atomic H adsorbed on α-cristobalite SiO2(101) with 2.4 OSiMe3 and 2.4 OH per nm², coverage 0.61 per nm², reacted: CH4 (with CH3 from the surface, unbound) | r2SCAN+rVV10 (remark: not checked against measurements; one of several forms of this termination; other products may be lower) | reactive adsorption energy from the gas (negative if exothermic): -1.11 eV
SiBr₄/Si(100) adsorption system, bare p(2×2) substrate with buckled dimers, coverage 0.85 per nm², reacted: split into SiBr3 (on Si) and Br (on Si), 1 Br-Si bond opened | RPBE-D3//r2SCAN+rVV10 (remark: the same calculation in r2SCAN+rVV10 missed its lab check; other products may be lower) | reactive adsorption energy from the gas (negative if exothermic): -2.66 eV